Crystal	Space group	expt.	Theory	Computed band-gap energy [eV]
ordered InAs₀.₂₅P₀.₇₅	Amm2	-	HSE06	1.04
Ti₃Nb	Fm-3m	Ti3Nb (phase not stated): band gap 0 eV (a metal, no gap)	r2SCAN	0.00
Al₂VO₅	C2/c	-	r²SCANh	2.42
La₃SnS₆	Cmc2₁	-	HSE06	0.00
BaCoO₂	P3₁21	-	HSE06	2.61
Na₂ZnPtO₄	P2/c	-	HSE06	3.65
Rh3Zn4	I4/mmm	-	r2SCAN	0.00
RbBiSiS₄	P2₁/c	-	DD-r²SCANH with spin-orbit coupling	2.70